Within r2SCAN+U, Fe2O3 (space group C2/m) is found to have a heat of formation of -1.65 eV/atom. When Fe2O3 (hematite, R-3c) is measured, the formation enthalpy is -196.5 kcal/mol (298 K).
Within DFT (r2SCAN), Na3VS4 (space group I-43m) is found to have a heat of formation of -1.21 eV/atom.